Computed values

- BiSbTe3 (space group P2/m), Sc-for-Bi substitution (ScBi), ordered structure, atoms exchanged with the bulk elements: r2SCAN+rVV10 with HSE06 band edges (remark: an unsure finite-size correction; not checked against measurements) formation energy with Fermi level in mid gap -2.81 eV, most stable charge with Fermi level in mid gap 0.00 e
- anatase (TiO2), Co-for-Ti substitution (CoTi), best-case growth conditions for incorporation, μ_Co = -1.77 eV and μ_Ti = -7.8 eV with the elemental standard states as zero: r2SCAN with HSE06 band edges (remark: not checked against measurements) formation energy with Fermi level in mid gap 1.69 eV
- ordered Ga0.5Al0.5Sb (space group P-4m2), C-for-Al substitution (CAl), ordered structure, atoms exchanged with the bulk elements: rev-vdW-DF2 with HSE06 band edges (remark: not checked against measurements) formation energy with Fermi level in mid gap 4.02 eV, most stable charge with Fermi level in mid gap 1 e
- luzonite-type Ga0.75Al0.25As, B-for-As substitution (BAs), ordered structure, atoms exchanged with the bulk elements: rev-vdW-DF2 with HSE06 band edges (remark: not checked against measurements) formation energy with Fermi level in mid gap 2.02 eV, most stable charge with Fermi level in mid gap -2 e